Crystal & Theory & Remark & Result \\
\hline
In0.5Ga0.5As0.9375Sb0.0625/In0.25Al0.75As0.625Sb0.375 on InP(001) & HSE06 + SOC & - & E$_c$(second layer) - E$_c$(first layer) 0.956 eV; E$_v$(first layer) - E$_v$(second layer) -0.0226 eV; computed band gap E$_g$ of the first layer 0.562 eV; computed band gap E$_g$ of the second layer 1.50 eV \\
β-In0.25Ga1.75O3/β-Al1.25Ga0.75O3 on β-Al0.25Ga1.75O3(010) & a dielectric-dependent hybrid + SOC & - & E$_c$(second layer) - E$_c$(first layer) 1.54 eV; computed band gap E$_g$ of the first layer 4.88 eV; computed band gap E$_g$ of the second layer 6.45 eV \\
In$_{0.1875}$Ga$_{0.8125}$P$_{0.5}$Sb$_{0.5}$–aluminum phosphide heterointerface, coherently strained to (110)-oriented GaAs & HSE06 + SOC & - & E$_c$(second layer) - E$_c$(first layer) -0.140 eV; E$_v$(first layer) - E$_v$(second layer) 1.39 eV; computed band gap E$_g$ of the first layer 0.800 eV; computed band gap E$_g$ of the second layer 2.05 eV \\
Ge0.875Sn0.125/Si0.875Sn0.125 on Si0.03Ge0.97(001) & HSE06 + SOC & - & E$_c$(second layer) - E$_c$(first layer) -0.398 eV; E$_v$(first layer) - E$_v$(second layer) 0.667 eV; computed band gap E$_g$ of the second layer 0.649 eV \\
In$_{0.5}$Ga$_{0.5}$As$_{0.9375}$P$_{0.0625}$–InAlAs (43.75% In) heterointerface, coherently strained to (001)-oriented InP & HSE06 + SOC & - & E$_c$(second layer) - E$_c$(first layer) 0.563 eV; E$_v$(first layer) - E$_v$(second layer) 0.267 eV; computed band gap E$_g$ of the first layer 0.698 eV; computed band gap E$_g$ of the second layer 1.53 eV \\
gallium nitride–AlGaN (87.5% Al) heterointerface, coherently strained to (0001)-oriented Al$_{0.625}$Ga$_{0.375}$N & HSE06 + SOC & - & E$_c$(second layer) - E$_c$(first layer) 1.16 eV; computed band gap E$_g$ of the first layer 3.29 eV; computed band gap E$_g$ of the second layer 5.13 eV \\
PbTiO3/SrSnO3 on SrSnO3(001) & a dielectric-dependent hybrid + SOC & this method failed a lab check: barrier for electrons & E$_c$(second layer) - E$_c$(first layer) 0.177 eV \\
calcium stannate–sodium antimonate heterointerface, coherently strained to (001)-oriented LSAT & a dielectric-dependent hybrid + SOC & this method failed a lab check: barrier for electrons & E$_c$(second layer) - E$_c$(first layer) -1.92 eV \\
Si0.71875Ge0.28125/Si0.15625Ge0.84375 on Si0.625Ge0.375(001) & HSE06 + SOC & - & E$_c$(second layer) - E$_c$(first layer) 0.323 eV; E$_v$(first layer) - E$_v$(second layer) -0.548 eV; computed band gap E$_g$ of the first layer 0.959 eV; computed band gap E$_g$ of the second layer 0.735 eV \\
SiGe (62.5% Ge)–SiGe (28.125% Ge) heterointerface, coherently strained to (001)-oriented Si$_{0.75}$Ge$_{0.25}$ & HSE06 + SOC & - & E$_c$(second layer) - E$_c$(first layer) -0.156 eV; E$_v$(first layer) - E$_v$(second layer) 0.358 eV; computed band gap E$_g$ of the first layer 0.814 eV; computed band gap E$_g$ of the second layer 1.02 eV \\
β-AlGaO3–β-(Al0.75Ga0.25)2O3 heterointerface, coherently strained to (001)-oriented β-(Al0.75Ga0.25)2O3 & a dielectric-dependent hybrid + SOC & - & E$_c$(second layer) - E$_c$(first layer) 0.403 eV; computed band gap E$_g$ of the first layer 6.47 eV; computed band gap E$_g$ of the second layer 7.04 eV \\
InGaAs (12.5% In)–AlGaAs (37.5% Al) heterointerface, coherently strained to (001)-oriented In$_{0.125}$Ga$_{0.875}$As & HSE06 + SOC & - & E$_c$(second layer) - E$_c$(first layer) 0.437 eV; E$_v$(first layer) - E$_v$(second layer) 0.201 eV; computed band gap E$_g$ of the first layer 1.05 eV; computed band gap E$_g$ of the second layer 1.69 eV \\